Simulation summary

tetragonal Ba1 Ge1 Rh1 Si2 [I4mm, No. 107] | HSEsol | C33: 155.5 GPa | C44: 55.23 GPa | VRH Poisson's ratio: 0.313 | polycrystalline longitudinal sound velocity: 5.005 km/s | polycrystalline shear wave velocity: 2.609 km/s | Debye temperature from elastic wave velocities: 324.6 K
trigonal Mg1 Pd3 Pt2 [P-3m1, No. 164] | GAM | C33: 277.4 GPa | C44: 34.96 GPa | VRH Poisson's ratio: 0.386 | polycrystalline longitudinal sound velocity: 3.723 km/s | polycrystalline shear wave velocity: 1.602 km/s | Debye temperature from elastic wave velocities: 213.0 K
hexagonal Cd1 Cs1 P1 [P-6m2, No. 187] | PBEsol | C33: 44.05 GPa | C44: 12.35 GPa | VRH Poisson's ratio: 0.251 | polycrystalline longitudinal sound velocity: 3.443 km/s | polycrystalline shear wave velocity: 1.986 km/s | Debye temperature from elastic wave velocities: 207.8 K
Cs2SnCl4Br2 [I4/mmm] | PBEsol | C33: 15.68 GPa | C44: 7.43 GPa | VRH Poisson's ratio: 0.263 | polycrystalline longitudinal sound velocity: 2.202 km/s | polycrystalline shear wave velocity: 1.249 km/s | Debye temperature from elastic wave velocities: 129.8 K
Ti4InAlC2 [P-6m2] | PBEsol | C33: 273.0 GPa | C44: 105.1 GPa | VRH Poisson's ratio: 0.187 | polycrystalline longitudinal sound velocity: 7.478 km/s | polycrystalline shear wave velocity: 4.638 km/s | Debye temperature from elastic wave velocities: 629.5 K
tetragonal As2 Ir2 Sr1 [I4/mmm, No. 139] | PBEsol | C33: 110.2 GPa | C44: 4.70 GPa | VRH Poisson's ratio: 0.382
tetragonal Hf4 Mo1 [I4/m, No. 87] | PBEsol | C33: 224.9 GPa | C44: 56.41 GPa | VRH Poisson's ratio: 0.312 | polycrystalline longitudinal sound velocity: 3.732 km/s | polycrystalline shear wave velocity: 1.951 km/s | Debye temperature from elastic wave velocities: 239.0 K
tetragonal La6 O2 Ti3 [I4/mmm, No. 139] | PBEsol | C33: 51.84 GPa | C44: 14.08 GPa | VRH Poisson's ratio: 0.238 | polycrystalline longitudinal sound velocity: 3.134 km/s | polycrystalline shear wave velocity: 1.838 km/s | Debye temperature from elastic wave velocities: 208.7 K
hexagonal Al2 As1 Ti6 [P-62m, No. 189] | PBEsol | C33: 153.6 GPa | C44: 86.52 GPa | VRH Poisson's ratio: 0.289 | polycrystalline longitudinal sound velocity: 6.728 km/s | polycrystalline shear wave velocity: 3.667 km/s | Debye temperature from elastic wave velocities: 480.6 K
trigonal C1 Ge2 N1 Zr4 [P-3m1, No. 164] | HSE06 | C33: 295.1 GPa | C44: 122.5 GPa | VRH Poisson's ratio: 0.249 | polycrystalline longitudinal sound velocity: 6.555 km/s | polycrystalline shear wave velocity: 3.789 km/s | Debye temperature from elastic wave velocities: 497.2 K
rhombohedral In2 P2 Sr1 [R-3m, No. 166] | PBEsol | C33: 103.2 GPa | C44: 33.21 GPa | VRH Poisson's ratio: 0.240 | polycrystalline longitudinal sound velocity: 4.595 km/s | polycrystalline shear wave velocity: 2.687 km/s | Debye temperature from elastic wave velocities: 300.3 K
rhombohedral F6 Sn1 Sr1 [R-3, No. 148] | HSE06 | C33: 54.95 GPa | C44: 41.02 GPa | VRH Poisson's ratio: 0.317 | polycrystalline longitudinal sound velocity: 4.722 km/s | polycrystalline shear wave velocity: 2.446 km/s | Debye temperature from elastic wave velocities: 295.1 K
hexagonal Cu2 Ni3 Y1 [P6/mmm, No. 191] | PBEsol | C33: 293.6 GPa | C44: 68.76 GPa | VRH Poisson's ratio: 0.302 | polycrystalline longitudinal sound velocity: 5.564 km/s | polycrystalline shear wave velocity: 2.962 km/s | Debye temperature from elastic wave velocities: 414.4 K
ZrRuBr6 [P31m] | rVV10 | C33: 62.81 GPa | C44: 6.59 GPa | VRH Poisson's ratio: 0.272
tetragonal I4 Mg1 Rb2 [I4/mmm, No. 139] | PBEsol | C33: 27.03 GPa | C44: 2.66 GPa | VRH Poisson's ratio: 0.329 | polycrystalline longitudinal sound velocity: 2.329 km/s | polycrystalline shear wave velocity: 1.175 km/s | Debye temperature from elastic wave velocities: 112.4 K
tetragonal Al1 B4 N5 [I-4m2, No. 119] | PBEsol | C33: 682.2 GPa | C44: 280.5 GPa | VRH Poisson's ratio: 0.183 | Vickers hardness (empirical model): 40.59 GPa | polycrystalline longitudinal sound velocity: 14.11 km/s | polycrystalline shear wave velocity: 8.786 km/s
tetragonal Ag1 Au1 Ge2 Sr1 [I-4m2, No. 119] | PBEsol | C33: 129.1 GPa | C44: 39.27 GPa | VRH Poisson's ratio: 0.308 | polycrystalline longitudinal sound velocity: 3.783 km/s | polycrystalline shear wave velocity: 1.993 km/s | Debye temperature from elastic wave velocities: 241.1 K
tetragonal Pt1 Ta7 [I4/mmm, No. 139] | PBEsol | C33: 311.6 GPa | C44: 99.89 GPa | VRH Poisson's ratio: 0.328 | polycrystalline longitudinal sound velocity: 4.398 km/s | polycrystalline shear wave velocity: 2.226 km/s | Debye temperature from elastic wave velocities: 287.9 K
trigonal Hf3 S1 Se5 [P31m, No. 157] | rVV10 | C33: 42.18 GPa | C44: 10.81 GPa | highest zone-center phonon frequency of the computed cell: 276.9 1/cm | VRH Poisson's ratio: 0.233
trigonal Au2 Cu2 Sr1 Y1 [P-3m1, No. 164] | PBEsol | C33: 78.66 GPa | C44: 22.08 GPa | unscreened plasma energy averaged over polarisation directions: 4.636 eV | basal-plane Drude plasma energy ħω_p: 5.205 eV | c-axis Drude plasma frequency: 3.212 eV | mean ρ0 × λ over crystal directions: 12.47 10⁻¹⁶ Ω m²
Zr3Ti3Si2P [P-62m] | PBEsol | C33: 227.3 GPa | C44: 115.6 GPa | VRH Poisson's ratio: 0.238 | polycrystalline longitudinal sound velocity: 7.154 km/s | polycrystalline shear wave velocity: 4.192 km/s | Debye temperature from elastic wave velocities: 541.0 K
rhombohedral Cl6 Na1 Sr2 Tl1 [R3, No. 146] | PBEsol | C33: 26.40 GPa | C44: 9.37 GPa | VRH Poisson's ratio: 0.363 | polycrystalline longitudinal sound velocity: 3.130 km/s | polycrystalline shear wave velocity: 1.450 km/s | Debye temperature from elastic wave velocities: 155.2 K
trigonal ordered Mg2Sn0.5Ge0.5O4 [P3m1, No. 156] | PBEsol | C33: 301.9 GPa | C44: 37.66 GPa | VRH Poisson's ratio: 0.315 | polycrystalline longitudinal sound velocity: 6.260 km/s | polycrystalline shear wave velocity: 3.253 km/s | Debye temperature from elastic wave velocities: 479.2 K
tetragonal Ca1 Se4 W1 [I41/a, No. 88] | PBEsol | C33: 39.72 GPa | C44: 7.88 GPa | highest zone-center phonon frequency of the computed cell: 308.8 1/cm | VRH Poisson's ratio: 0.378 | polycrystalline longitudinal sound velocity: 2.996 km/s | polycrystalline shear wave velocity: 1.329 km/s
LiCo2P2 [I4/mmm] | PBEsol | C33: 276.8 GPa | C44: 53.82 GPa | VRH Poisson's ratio: 0.290 | polycrystalline longitudinal sound velocity: 6.945 km/s | polycrystalline shear wave velocity: 3.778 km/s | Debye temperature from elastic wave velocities: 545.9 K
tetragonal B2 La1 Mo2 N2 Y1 [P4mm, No. 99] | PBEsol | C33: 387.6 GPa | C44: 96.40 GPa | VRH Poisson's ratio: 0.306
La2AgSi3 [P-6m2] | PBEsol | C33: 119.4 GPa | C44: 59.13 GPa | unscreened plasma energy averaged over polarisation directions: 3.699 eV | basal-plane Drude plasma energy ħω_p: 4.335 eV | c-axis Drude plasma frequency: 1.861 eV | mean ρ0 × λ over crystal directions: 16.75 10⁻¹⁶ Ω m²
tetragonal ordered Rb0.5K0.5MgSb [P4mm, No. 99] | PBEsol | C33: 34.04 GPa | C44: 10.29 GPa | VRH Poisson's ratio: 0.247 | polycrystalline longitudinal sound velocity: 3.456 km/s | polycrystalline shear wave velocity: 2.004 km/s | Debye temperature from elastic wave velocities: 208.4 K
tetragonal Cu1 Ir1 Mg4 [I422, No. 97] | PBEsol | C33: 135.7 GPa | C44: 41.87 GPa | VRH Poisson's ratio: 0.270 | polycrystalline longitudinal sound velocity: 4.763 km/s | polycrystalline shear wave velocity: 2.674 km/s | Debye temperature from elastic wave velocities: 338.9 K
W2Si3C5 [P3m1] | PBEsol | C33: 503.4 GPa | C44: 79.14 GPa | VRH Poisson's ratio: 0.280 | polycrystalline longitudinal sound velocity: 7.213 km/s | polycrystalline shear wave velocity: 3.985 km/s | Debye temperature from elastic wave velocities: 589.6 K
trigonal Bi1 O6 Pb1 Pt1 [P312, No. 149] | SG4 | C33: 72.36 GPa | C44: 45.44 GPa | VRH Poisson's ratio: 0.282 | polycrystalline longitudinal sound velocity: 3.872 km/s | polycrystalline shear wave velocity: 2.133 km/s | Debye temperature from elastic wave velocities: 293.3 K
rhombohedral Cd1 O2 Sr1 [R-3m, No. 166] | PBEsol | C33: 170.2 GPa | C44: 42.53 GPa | VRH Poisson's ratio: 0.339 | polycrystalline longitudinal sound velocity: 5.069 km/s | polycrystalline shear wave velocity: 2.501 km/s | Debye temperature from elastic wave velocities: 342.2 K